DFT results

Calculations on gaseous As(O)H2⁺ (singlet, cation of: dihydridooxoarsenic) with ωB97X-D3(BJ) yield a As-O distance of 1.578 Å, a As-H distance (center to ligand) of 1.503 Å, a H-As-H angle of 117 degrees and a H-As-O angle of 121 degrees. Calculations on gaseous AsO2H (name: hydridodioxoarsenic) with ωB97X-D3(BJ) yield a As-O distance (center to ligand) of 1.600 Å, a As-H distance of 1.510 Å, a H-As-O angle of 114 degrees and a O-As-O angle of 133 degrees. With ωB97X-D3(BJ), we obtain for gaseous AsOI⁺ (doublet, cation of: iodooxoarsenic) a As-O distance of 1.575 Å, a As-I distance of 2.811 Å and a I-As-O angle of 96 degrees. Calculations on gaseous As(O)H2 (name: dihydridooxoarsenic) with ωB97X-D3(BJ) yield a As-O distance of 1.669 Å, a As-H distance (center to ligand) of 1.520 Å, a H-As-H angle of 100 degrees and a H-As-O angle of 107 degrees.